compound, functional, remark, segregation energy of the defect from the Al3Sc lattice interior (negative = trapped at the boundary) [eV]
diffusion of the pair of substitutional Cl and a vacancy on Al sites along the Σ5 (310)[001] symmetric tilt grain boundary in L12 Al3Sc, GGA-PBEsol, not checked against measurements, -2.31